## inverse perovskite Tm$_{3}$InN
r²SCAN results
electric field gradient (EFG) V$_{zz}$ at indium nuclei: 0.00 ×10²¹ V/m²
electric field gradient (EFG) V$_{zz}$ at nitrogen nuclei: 0.00 ×10²¹ V/m²